1. aqueous reaction Si(NH2)3-N(SiH3)2 + HF + H3PO4 (Si–N cleavage, silicon nitride cluster model), 1 M pre-complexed etchant, +3 explicit H2O, associative route: PBE0-D3(BJ)/SMD//B3LYP-D4 (remark: this method missed its lab check; no saddle was found, so a constrained structure stands in for it) Gibbs energy of the fifth transition state relative to the separated reactants (Si-O forms, 25 °C) -44.3 kJ/mol
2. rearranged form of fluorinated α-Al2O3(1-102), with terminal F and bridging F, after adsorbing 1.6 HF per nm², reaction HF(g) → HF(surface, split or whole), 1.22 nm² surface cell: HSE06//r2SCAN+rVV10 (remark: not checked against measurements; a rebuilt layer, which a real surface needn't reach) mean energy change of the reaction on going from zero to this coverage -1.24 eV, mean energy change of the reaction on going from 0.8 nm⁻² to this coverage -2.39 eV
3. NiSi(010) (clean surface, Pnma indexing, b = shortest axis), surface Ni atom (bonded to 4 Si, and to Zr of the adsorbate; 0.1 Å below the adsorbate-free surface's top heavy atom) beside intact adsorbed Zr(NMe2)4, 0.44 nm⁻² coverage: r2SCAN ΔSCF on r2SCAN+rVV10 geometries (remark: its lab check passed, but had no case like this; the thin slab distorts; the surface is metastable, as it has a lower form; partly dissociated, with a bond stretched by over 18%; its calibration, in a metal, may not carry over) Ni 2p3/2 binding energy (referenced to the Fermi level, calibrated to one measured line) 853.11 eV
4. amorphous indium gallium zinc oxide with an atomic ratio of In:Ga:Zn = 4:1:1, no defects: DFT-r2SCAN (remark: such values missed their lab check, which had only other elements; a learned potential made the glass) mean absolute ¹¹⁵In quadrupolar coupling constant C_Q averaged over 7 quenched samples 199 MHz, minimum over 7 quenched structures of the average absolute quadrupolar coupling C_Q for ¹¹⁵In 184 MHz, mean absolute ¹¹⁵In quadrupolar coupling constant C_Q (maximum of 7 quenched samples) 213 MHz, 1σ sample-to-sample spread in the mean absolute ¹¹⁵In quadrupolar coupling constant C_Q across 7 quenched samples 10 MHz
5. amorphous indium gallium zinc oxide with an atomic ratio of In:Ga:Zn = 2:3:1, In atom (neighbours O at 2.08, 2.08, 2.12, 2.16 and 2.23 Å; nearest metal Ga at 3.08 Å; 2.07 Å from the defect) at an O vacancy (charge +2; the missing O was bonded to 2 In and 1 Ga; nearest metals In at 2.1 Å, In at 2.4 Å, Ga at 2.8 Å, Ga at 3.1 Å and Zn at 3.3 Å): HSE06 ΔSCF on r2SCAN geometries (remark: not checked against measurements; a learned potential made the glass; includes a lasting rearrangement of the glass; without the cell's charged background, about 0.2 eV higher per unit of positive charge) In 3d binding energy relative to the average for indium in the defect-free film 0.22 eV
6. monoclinic ZrO2 (P21/c), Al on Zr's site next to F on O's site, charge +1, spin 1/2, on the O site with 3 Zr at a mean 2.09 Å, about C1 symmetry, nucleus: Al with 5 O at 1.85 to 1.98 Å, part of the defect, 2.93 Å from the atom with the most spin: DFT-HSE06 (remark: a lower, rearranged state exists; the isotropic part lacks core polarization) smallest-magnitude principal component of A(²⁷Al) -4.44 MHz, ²⁷Al principal hyperfine constant A_ii (middle in magnitude) -5.55 MHz, aluminum-27 A-tensor principal value with the largest magnitude -6.09 MHz
7. pristine m-HfO2(001), ordered monolayer of the carboxylic acid C7HF5O2 (R-COOH → RCOO* + H*, R = pentafluorophenyl, H* on a surface anion), 1.9 molecules/nm², 1 per cell: rev-vdW-DF2 (remark: this kind of calculation missed its lab check; such tilts were far too large; the reference surface relaxed to a lower form) tilt angle of the tails relative to the surface normal 48 degrees
8. C on Si's site near the interface of nitrided SiO2 on the polar faces of 4H-SiC, 1.1 Å into the 4H-SiC from interface 2, the C face, (000-1), of 4H-SiC against nitrided SiO2, at a site bonded to 2 C + 2 N: DFT-HSE06 (remark: one site in one model; its rebonding leaves an atom further out short of a bond) net magnetic moment (spin only) in charge state +1 1 Bohr magnetons, d_min of the C atom (bond to N, q = +1) 1.253 Å, atomic charge of C in the intrinsic atomic orbital basis, charge state +1 0.20 e, largest local magnetic moment by Hirshfeld analysis, on Si, charge state +1 0.52 Bohr magnetons